Simulation summary

Calculations on CdSeO<sub>4</sub> (100) (space group #31) (6.6 Å thick) with HSE06@PBE yield a theoretical minimum direct band gap of 4.489 eV.

With DFT-HSE06, we obtain for Zn<sub>2</sub>SnGeAs<sub>4</sub> (100) (space group #82) (14.4 Å thick) a theoretical minimum direct band gap of 1.060 eV.

With DFT-r2SCAN, we obtain for BaCaSi (space group Pnma) a theoretical minimum direct band gap of 0.444 eV.

With DFT-HSE06, we obtain for Cs<sub>2</sub>ScAgF<sub>6</sub> (110) (space group #225) (12.6 Å thick) a theoretical minimum direct band gap of 4.845 eV.

Calculations on AgInTe<sub>2</sub> (010) (space group #33) (4.5 Å thick) with DFT-PBEsol yield a theoretical minimum direct band gap of 1.659 eV. Experiment gives bulk AgInTe2 (I-42d) a smallest direct gap of 1.12 eV (300 K, absorption).

Calculations on the (100) surface of SrO2 (space group Cmcm) (10.3 Å film) with r2SCAN+D3(BJ) yield a theoretical minimum direct band gap of 3.031 eV.

Calculations on In<sub>2</sub>Ga<sub>2</sub>P<sub>3</sub>As (space group #8) with r2SCAN+D3(BJ) yield a theoretical minimum direct band gap of 0.944 eV.

Calculations on Ca<sub>2</sub>MgSe<sub>3</sub> (100) (space group #71) (4.0 Å thick) with DFT (LDA) yield a theoretical minimum direct band gap of 2.300 eV.

Calculations on Cs<sub>5</sub>CuSb<sub>2</sub> (11-20) (space group #166) (15.9 Å thick) with DFT-HSE06 yield a theoretical minimum direct band gap of 0.725 eV.

Calculations on In<sub>3</sub>Al<sub>2</sub>P<sub>3</sub>Sb<sub>2</sub> (010) (space group #8) (4.2 Å thick) with HSEsol yield a theoretical minimum direct band gap of 2.405 eV.

With DFT-HSE06, we obtain for Li<sub>4</sub>SrAs<sub>2</sub> (11-20) (space group #166) (4.4 Å thick) a theoretical minimum direct band gap of 1.202 eV.

Calculations on rhombohedral GaF<sub>3</sub> (10-10) (5.8 Å thick) with DFT-PBEsol yield a theoretical minimum direct band gap of 4.229 eV. In experiments on bulk GaF3 (R-3c), the band gap is 9.8 eV.

With SCAN+rVV10, we obtain for KMgSbCl<sub>6</sub> (space group #149) a theoretical minimum direct band gap of 3.769 eV.

With HSEsol+SOC, we obtain for BiSO<sub>3</sub>F (001) (space group #11) (12.9 Å thick) a theoretical minimum direct band gap of 2.984 eV.

With DFT-HSE06, we obtain for the (11-20) surface of Hg2ZnTe3 (space group P3m1) (4.5 Å film) a theoretical minimum direct band gap of 2.262 eV.

With GW (G0W0@r2SCAN), we obtain for the (100) surface of BaMgAsF (space group P4/nmm) (6.5 Å film) a theoretical minimum direct band gap of 2.684 eV.